First-principles data

[DFT (r2SCAN)] a-InGaZnO4 (cooling rate 270 K/ps), O atom (bonded to 2 In and 1 Ga; 2.20 Å from the defect) at interstitial H (charge +1; as a hydroxyl; nearest metals Ga at 2.6 Å, Zn at 2.7 Å, In at 2.7 Å, In at 3.0 Å and In at 3.0 Å) (remark: such values missed their lab check; a learned potential made the glass; includes a lasting rearrangement of the glass): quadrupole coupling C_Q of ¹⁷O = 4.71 MHz, field-gradient asymmetry η = 0.45